{"compound": "adlayer of acac on Al-terminated θ-CuAl2(001)", "system": "1.46 nm² cell, acac: acetylacetonate", "method": "r²SCAN+rVV10//rev-vdW-DF2", "remark": "not checked against measurements; the surface itself rearranges; a forced packing, past saturation; may be too high, as it was run without spin", "ΔE_f per adsorbate at θ = 5.5 nm⁻² (ref. CH4(g), H2O(g), H2(g)) [eV]": 5.39}
{"compound": "an adlayer of atomic C on Ni/Si-terminated NiSi(111)", "system": "1.16 nm² cell", "method": "r²SCAN+rVV10//rev-vdW-DF2", "remark": "not checked against measurements", "mean energy of formation per adsorbate from CH4(g) and H2(g) at 0.9 per nm² [eV]": 1.93, "mean energy of formation per adsorbate from CH4(g) and H2(g) at 5.2 per nm² [eV]": 2.05}